Computed values

Crystal & Space group & Functional & Result \\
\hline
ordered Mg$_{0.2}$Cd$_{0.8}$S & R3m & r²SCAN+rVV10 shifted to the HSE06 gap & long-wavelength index of refraction 2.23; high-frequency dielectric constant 4.96; real part of the complex refractive index at 589 nm 2.37; Δn (long-wavelength limit) 0.003; birefringence (λ = 589 nm) 0.011; photon energy hν at the 1 per micron onset of direct absorption 2.42 eV \\
RbLiNbCl$_6$ & P$\bar{3}$1c & r²SCAN+rVV10 shifted to the HSE06 gap & long-wavelength index of refraction 1.77; high-frequency dielectric constant 3.15; real part of the complex refractive index at 589 nm 1.71; Δn (long-wavelength limit) 0.009; birefringence (λ = 589 nm) 0.054; photon energy hν at the 1 per micron onset of direct absorption 1.70 eV \\
Sr$_2$MgPd$_3$Sn$_4$ & P$\bar{4}$m2 & r2SCAN & CIELAB lightness L* 81; a* -3; color parameter b* 29; C* (CIELAB color) 30 \\
LiCoPdO4 & Imma & r²SCAN+U & Pugh ratio (K/G) 2.02; longitudinal elastic wave velocity (v$_l$) 6.56 km/s; sound velocity v$_T$ (shear mode) 3.58 km/s; average acoustic velocity 3.99 km/s; Debye temperature T$_D$ 552 K; minimum lattice thermal conductivity 1.6 W/mK \\